Task: estimate the r2SCAN meta-GGA result for NaEuO₂ in C2/c.
Answer: partial DOS of Eu 5d states at EF per eV and Eu atom 0.002, partial DOS of Eu 4f states at EF per eV and Eu atom 0.19 and partial DOS of O 2p states at EF per eV and O atom 0.017